First-principles data

Task: estimate the DFT (r2SCAN) result for H at the Σ3 (111)[1-10] symmetric tilt grain boundary (coherent twin) in fcc Al (interstitial, 1.21 solute atoms per nm²) (remark: the solute's site lies off the boundary plane).
Answer: shortest H-Al distance 1.79 Å and expansion normal to the boundary, relative to the clean one 0.00 Å